1. Al2HfMoO8 (space group Cm, monoclinic): SCAN conduction-band effective mass 2.00 m0
2. Lu2VAsO8 (space group I-4m2, tetragonal): LDA+U conduction-band effective mass 2.11 m0
3. YZnSiN3 (space group Cc, monoclinic): DFT (PBE) conduction-band effective mass 0.64 m0
4. ordered WSe1.5S0.5 (space group Cm, monoclinic), 2D slab, 2-layer stack: GLLB-SC (remark: doubtful) conduction-band effective mass 0.51 m0